Simulation summary

We ran r2SCAN+rVV10 on the etch step (*Si)GeH2(OH) → *Si(OH) + GeH2(g) (GeH2 leaving) on H/Si(111) at a coverage of one H on every top-layer Si atom (in-plane cell area of 1.15 nm²) (remark: its k-points omit Γ, so the gap may be too wide) and found that its highest occupied level of the slab (before the step, relative to vacuum) is -5.33 eV, its lowest unoccupied level of the slab (before the step, relative to vacuum) is -3.90 eV, its highest occupied level of the slab (after the step, with any gaseous product gone, relative to vacuum) is -4.98 eV and its lowest unoccupied level of the slab (after the step, with any gaseous product gone, relative to vacuum) is -3.56 eV.
When the etch step (*O)SiF3 + PF5(g) → *OPF4 + SiF4(g) (PF5 breaking the last Si-O back bond; once the site has reacted with 2 HF) on (101) surface of α-cristobalite SiO2 with a single-silanol density of 4.9 nm⁻² (in-plane cell area of 1.63 nm²) is calculated with r2SCAN+rVV10, the highest occupied level of the slab (before the step, relative to vacuum) is -8.26 eV, the lowest unoccupied level of the slab (before the step, relative to vacuum) is -1.62 eV, the highest occupied level of the slab (after the step, with any gaseous product gone, relative to vacuum) is -8.16 eV and the lowest unoccupied level of the slab (after the step, with any gaseous product gone, relative to vacuum) is -1.54 eV.